DFT results

Compound & Symmetry & Case & Method & Formation energy from competing phases (BEEF-vdW) [meV atom⁻¹] \\
\hline
Mg7Hf(BO3)6 & #148 & compare: mixture & BEEF-vdW against the same mixture relaxed again & 38 \\
Ag2BeSiS4 & I-4 & compare: mixture & BEEF-vdW against the same mixture relaxed again & 14 \\
Tm2In3 & #83 & compare: mixture & BEEF-vdW against the same mixture relaxed again & 8 \\
BaAl2O(BO3)2 & #155 & compare: mixture & BEEF-vdW against the same mixture relaxed again & -11 \\